{"formula": "bare copper(100)", "case": "reaction BuSH → SBu* + H* (by S-H scission; BuSH = butanethiol), 1.01 nm² surface unit cell, gas-phase pressure of 10 Pa", "xc": "transition-state theory on rev-vdW-DF2//r2SCAN+rVV10", "remark": "this method missed its lab check on sticking probabilities; assumes that the H is carried off", "log10 of the site-normalised net rate (s⁻¹) at 150 °C, parallel reactions not considered": 4.4, "log10 of the site-normalised net rate (s⁻¹) at 250 °C, parallel reactions not considered": 4.4, "log10 of the site-normalised net rate (s⁻¹) at 350 °C, parallel reactions not considered": 4.3, "log10 of the site-normalised net rate (s⁻¹) at 450 °C, parallel reactions not considered": 4.1}
{"formula": "bare Ru(0001)", "case": "reaction Hf(NMe2)4 → C8H23HfN4* + H* (by C-H scission; Hf(NMe2)4 = tetrakis(dimethylamido)hafnium) at a full inhibitor layer of butylphosphonic acid (bound by BuPO3H2 → PC4H10O3* + ½ H2; 5.7 per nm²), 1.57 nm² cell, gas at 10 Pa", "xc": "transition-state theory on r2SCAN+rVV10", "remark": "not checked against measurements; a surface atom is drawn up, over an unknown barrier; from a constrained structure, not a true saddle; its electronic state is in doubt; the final products' energy is unknown; the reference layer relaxed to a lower form; with estimated vibrations", "log10 of the site-normalised net rate (s⁻¹) at 150 °C, parallel reactions not considered": -102.3, "log10 of the site-normalised net rate (s⁻¹) at 250 °C, parallel reactions not considered": -84.0, "log10 of the site-normalised net rate (s⁻¹) at 350 °C, parallel reactions not considered": -71.6}
{"formula": "amorphous Si3N4 with 4.3 NH2 and 4.3 NH per 100 Å² of surface", "case": "reaction [C5HF6O2]* + MoCl5 → Cl* + [C5HF6O2]MoCl4 at a full inhibitor layer of hexafluoroacetylacetone (enol) (bound by Hhfac + NH2* → C5HO2F6* + NH3; 1.7 per nm²), 1.16 nm² surface unit cell, gas-phase pressure of 10 Pa", "xc": "transition-state theory on rev-vdW-DF2//r2SCAN+rVV10", "remark": "not checked against measurements; a higher saddle may lie on the way; its edge-sharing tetrahedra may be unusually reactive; one patch of a glass that a learned potential made; the slab has a lower form; with estimated vibrations", "log10 of the site-normalised net rate (s⁻¹) at 250 °C, parallel reactions not considered": -18.7, "log10 of the site-normalised net rate (s⁻¹) at 400 °C, parallel reactions not considered": -14.9, "log10 of the site-normalised net rate (s⁻¹) at 550 °C, parallel reactions not considered": -12.4}
{"formula": "AlN(0001) with 3/4 ML NH2 and 1/4 ML NH3 on the top-layer Al atoms", "case": "reaction Mo(PhEt)2 → Mo(PhEt)* + PhEt (Mo(PhEt)2 = bis(ethylbenzene)molybdenum), 1.00 nm² surface unit cell, gas-phase pressure of 10 Pa", "xc": "transition-state theory on HSE06-D3(BJ)//r2SCAN+rVV10", "remark": "r2SCAN+rVV10 missed its lab check on sticking probabilities; a lower path may exist; a structure isn't fully relaxed; from a constrained structure, not a true saddle; its electronic state is in doubt; the polar slab has an unscreened field; with estimated vibrations", "log10 of the site-normalised net rate (s⁻¹) at 150 °C, parallel reactions not considered": -10.6, "log10 of the site-normalised net rate (s⁻¹) at 250 °C, parallel reactions not considered": -9.1, "log10 of the site-normalised net rate (s⁻¹) at 350 °C, parallel reactions not considered": -8.1, "log10 of the site-normalised net rate (s⁻¹) at 450 °C, parallel reactions not considered": -7.3}
{"formula": "bare Co(0001)", "case": "reaction AlMe2(OiPr) → C5H12AlO* + H* (by C-H scission; AlMe2(OiPr) = isopropoxodimethylaluminium), 0.84 nm² cell, gas at 10 Pa", "xc": "transition-state theory on rev-vdW-DF2//r2SCAN+rVV10", "remark": "this method missed its lab check on sticking probabilities; assumes that the H is carried off; with estimated vibrations", "log10 of the site-normalised net rate (s⁻¹) at 150 °C, parallel reactions not considered": 4.4, "log10 of the site-normalised net rate (s⁻¹) at 250 °C, parallel reactions not considered": 4.3, "log10 of the site-normalised net rate (s⁻¹) at 350 °C, parallel reactions not considered": 4.3, "log10 of the site-normalised net rate (s⁻¹) at 450 °C, parallel reactions not considered": 4.3}
{"formula": "amorphous HfO2 surface bearing 6.7 OH groups per nm²", "case": "reaction O-H* + HfCp(NMe2)3 → O-Hf(C5H5)(NMe2)2* + HNMe2 (HfCp(NMe2)3 = (cyclopentadienyl)tris(dimethylamido)hafnium), 1.19 nm² surface unit cell, gas-phase pressure of 10 Pa", "xc": "transition-state theory on optB88-vdW//r2SCAN+rVV10", "remark": "r2SCAN+rVV10 missed its lab check on sticking probabilities; a lower path may exist; includes a rearrangement of the surface; one patch of a glass that a learned potential made", "log10 of the site-normalised net rate (s⁻¹) at 150 °C, parallel reactions not considered": 4.1, "log10 of the site-normalised net rate (s⁻¹) at 250 °C, parallel reactions not considered": 4.1, "log10 of the site-normalised net rate (s⁻¹) at 350 °C, parallel reactions not considered": 4.0, "log10 of the site-normalised net rate (s⁻¹) at 450 °C, parallel reactions not considered": 3.9}
{"formula": "Cl-terminated α-cristobalite SiO2(101) (4.9 Cl/nm²)", "case": "reaction Mo(CO)6 → Mo(CO)5* + CO, 1.63 nm² surface unit cell, gas-phase pressure of 10 Pa", "xc": "transition-state theory on optB88-vdW//r2SCAN+rVV10", "remark": "r2SCAN+rVV10 missed its lab check on sticking probabilities", "log10 of the site-normalised net rate (s⁻¹) at 150 °C, parallel reactions not considered": -9.9, "log10 of the site-normalised net rate (s⁻¹) at 250 °C, parallel reactions not considered": -7.8, "log10 of the site-normalised net rate (s⁻¹) at 350 °C, parallel reactions not considered": -6.4, "log10 of the site-normalised net rate (s⁻¹) at 450 °C, parallel reactions not considered": -5.3}
{"formula": "amorphous Al2O3 (7.2 OH per nm²) with Mo(NtBu)2(NMe2)2 chemisorbed at a surface O-H site as O-Mo(NtBu)2(NMe2)* after loss of one dimethylamine molecule", "case": "reaction Mo(NtBu)2(NMe2)* + H2 → MoH(NtBu)(NHtBu)(NMe2)*, 2.22 nm² surface unit cell, gas-phase pressure of 10 Pa", "xc": "transition-state theory on rev-vdW-DF2//r2SCAN+rVV10", "remark": "not checked against measurements; one patch of a glass that a learned potential made; the precursor's own reaction is doubtful; the product can fall back, so it assumes a further step that takes 1 s; the slab has a lower form; with estimated vibrations", "log10 of the site-normalised net rate (s⁻¹) at 150 °C, parallel reactions not considered": -15.6, "log10 of the site-normalised net rate (s⁻¹) at 250 °C, parallel reactions not considered": -12.2, "log10 of the site-normalised net rate (s⁻¹) at 350 °C, parallel reactions not considered": -11.6, "log10 of the site-normalised net rate (s⁻¹) at 450 °C, parallel reactions not considered": -11.6}
{"formula": "bare W(110)", "case": "reaction HfCl4 → HfCl3* + Cl* at a full inhibitor layer of trichloro(propyl)silane (bound by Si(nPr)Cl3 → SiC3H7* + 3 Cl*; 1.3 per nm²), 1.48 nm² cell, gas at 10 Pa", "xc": "transition-state theory on optB88-vdW//r2SCAN+rVV10", "remark": "not checked against measurements; from a constrained structure, not a true saddle; the inhibitors move aside, over an unknown barrier; with estimated vibrations", "log10 of the site-normalised net rate (s⁻¹) at 150 °C, parallel reactions not considered": 4.2, "log10 of the site-normalised net rate (s⁻¹) at 250 °C, parallel reactions not considered": 3.8, "log10 of the site-normalised net rate (s⁻¹) at 350 °C, parallel reactions not considered": 1.2}
{"formula": "clean TiC (100) facet", "case": "reaction H2 → H* + H*, 1.21 nm² surface unit cell, gas-phase pressure of 10 Pa", "xc": "transition-state theory on rev-vdW-DF2//r2SCAN+rVV10", "remark": "r2SCAN+rVV10 missed its lab check on barriers; the product can fall back, so it assumes a further step that takes 1 s", "log10 of the site-normalised net rate (s⁻¹) at 150 °C, parallel reactions not considered": -5.4, "log10 of the site-normalised net rate (s⁻¹) at 250 °C, parallel reactions not considered": -3.8, "log10 of the site-normalised net rate (s⁻¹) at 350 °C, parallel reactions not considered": -3.3, "log10 of the site-normalised net rate (s⁻¹) at 450 °C, parallel reactions not considered": -3.9}
{"formula": "Si(100)-(2×1):H with one H per dimer atom", "case": "reaction Si-H* + MoCl5 → Si-MoCl4* + HCl at a full inhibitor layer of butylphosphonic acid (bound by BuPO3H2 + H* → PC4H10O3* + H2; 5.1 per nm²), 1.18 nm² surface unit cell, gas-phase pressure of 10 Pa", "xc": "transition-state theory on optB88-vdW//r2SCAN+rVV10", "remark": "not checked against measurements; a surface atom is drawn up, over an unknown barrier; from a constrained structure, not a true saddle; its electronic state is in doubt; other bonds change too; the final products' energy is unknown; with estimated vibrations", "log10 of the site-normalised net rate (s⁻¹) at 250 °C, parallel reactions not considered": -31.4, "log10 of the site-normalised net rate (s⁻¹) at 400 °C, parallel reactions not considered": -24.4, "log10 of the site-normalised net rate (s⁻¹) at 550 °C, parallel reactions not considered": -19.9}
{"formula": "clean TiN (100) facet", "case": "reaction Ru(EtCp)(dmpd) → Ru(EtCp)* + dmpd* (Ru(EtCp)(dmpd) = (2,4-dimethylpentadienyl)(ethylcyclopentadienyl)ruthenium) at a full inhibitor layer of aniline (bound by aniline → C6H6N* + ½ H2; 4.5 per nm²), 1.78 nm² surface unit cell, gas-phase pressure of 10 Pa", "xc": "transition-state theory on rev-vdW-DF2//r2SCAN+rVV10", "remark": "not checked against measurements; a surface atom is drawn up, over an unknown barrier; from a constrained structure, not a true saddle; its electronic state is in doubt; the final products' energy is unknown; with estimated vibrations", "log10 of the site-normalised net rate (s⁻¹) at 150 °C, parallel reactions not considered": -75.3, "log10 of the site-normalised net rate (s⁻¹) at 250 °C, parallel reactions not considered": -61.2, "log10 of the site-normalised net rate (s⁻¹) at 350 °C, parallel reactions not considered": -51.6}
{"formula": "amorphous InGaZnO4 surface bearing 6.9 OH groups per nm²", "case": "reaction O-H* + Ru(EtCp)2 → O-Ru(EtCp)* + EtCpH (Ru(EtCp)2 = bis(ethylcyclopentadienyl)ruthenium) at a full inhibitor layer of (dimethylamino)trimethylsilane (bound by SiMe3(NMe2) + H* → SiC3H9* + C2H7N; 3.4 per nm²), 1.16 nm² surface unit cell, gas-phase pressure of 10 Pa", "xc": "transition-state theory on r2SCAN+rVV10", "remark": "not checked against measurements; crowded by its periodic images; from a constrained structure, not a true saddle; one patch of a glass that a learned potential made; the final products' energy is unknown; the slab has a lower form; with estimated vibrations", "log10 of the site-normalised net rate (s⁻¹) at 150 °C, parallel reactions not considered": -54.9, "log10 of the site-normalised net rate (s⁻¹) at 250 °C, parallel reactions not considered": -44.7, "log10 of the site-normalised net rate (s⁻¹) at 350 °C, parallel reactions not considered": -37.8}
{"formula": "bare molybdenum(110)", "case": "reaction MoO2Cl2 → MoOCl2* + O* at a full inhibitor layer of butylphosphonic acid (bound by BuPO3H2 → PC4H10O3* + ½ H2; 5.9 per nm²), 1.54 nm² surface unit cell, gas-phase pressure of 10 Pa", "xc": "transition-state theory on r2SCAN+rVV10", "remark": "not checked against measurements; a structure isn't fully relaxed; from a constrained structure, not a true saddle; its electronic state is in doubt; the adsorbed precursor is ionized, so this holds only at about one per cell; the final products' energy is unknown; the inhibitors move aside, over an unknown barrier; with estimated vibrations", "log10 of the site-normalised net rate (s⁻¹) at 250 °C, parallel reactions not considered": -44.6, "log10 of the site-normalised net rate (s⁻¹) at 400 °C, parallel reactions not considered": -34.9, "log10 of the site-normalised net rate (s⁻¹) at 550 °C, parallel reactions not considered": -28.7}
{"formula": "native-oxide model for ruthenium consisting of a disordered RuO2 layer on Ru(0001) with 3.8 OH per square nanometre", "case": "reaction HfCl4 → HfCl3* + Cl* at a full inhibitor layer of bis(dimethylamino)dimethylsilane (bound by SiMe2(NMe2)2 + H* → SiC4H12N* + C2H7N; 1.9 per nm²), less one molecule per cell,, 1.57 nm² surface unit cell, gas-phase pressure of 10 Pa", "xc": "transition-state theory on rev-vdW-DF2//r2SCAN+rVV10", "remark": "not checked against measurements; its electronic state is in doubt; one patch of a glass that a learned potential made; with estimated vibrations", "log10 of the site-normalised net rate (s⁻¹) at 150 °C, parallel reactions not considered": 4.2, "log10 of the site-normalised net rate (s⁻¹) at 250 °C, parallel reactions not considered": 4.1, "log10 of the site-normalised net rate (s⁻¹) at 350 °C, parallel reactions not considered": 4.1}
{"formula": "bare C54-phase TiSi2(001)", "case": "reaction [C2H3O2]* + Ru(tmm)(CO)3 → [C2H3O2]Ru(tmm)(CO)2* + CO (Ru(tmm)(CO)3 = tricarbonyl(trimethylenemethane)ruthenium) at a full inhibitor layer of acetic acid (bound by AcOH → C2H3O2* + H*; 3.2 per nm²), less one molecule per cell,, 1.57 nm² surface unit cell, gas-phase pressure of 10 Pa", "xc": "transition-state theory on r2SCAN+rVV10", "remark": "not checked against measurements; an unconfirmed saddle; the slab has a lower form; with estimated vibrations", "log10 of the site-normalised net rate (s⁻¹) at 150 °C, parallel reactions not considered": -8.7, "log10 of the site-normalised net rate (s⁻¹) at 250 °C, parallel reactions not considered": -7.5, "log10 of the site-normalised net rate (s⁻¹) at 350 °C, parallel reactions not considered": -6.6}